[RPBE//rev-vdW-DF2] CCHO* + O* → CCO* + OH* on Mo(321): activation barrier from the separately adsorbed reactants = 1.76 eV
[RPBE//rev-vdW-DF2] reaction Ru(cymene)(chd)* + O* → Ru(cyclo[C(C(CH3)2)CHCHC(CH3)CHCH])(chd)* + OH* on Ru(0001), chd: 1,3-cyclohexadiene, cymene: p-cymene: activation barrier from the separately adsorbed reactants = 1.62 eV
[rev-vdW-DF2] the reaction CH3NC(CH3)NC* + O* → CH2NC(CH3)NC* + OH* on Rh(111) (remark: this method missed its lab check): activation barrier from the separately adsorbed reactants = 1.30 eV
[r2SCAN+rVV10//rev-vdW-DF2] reaction Co(iPr-amd)* + O* → Co(CH3CH(CH2)NC(CH3)NCH(CH3)CH3)* + OH* on Co(0001), iPr-amd: N,N'-diisopropylacetamidinate (remark: the same calculation in rev-vdW-DF2 missed its lab check; its magnetic state may differ from rev-vdW-DF2's): activation barrier from the separately adsorbed reactants = 1.24 eV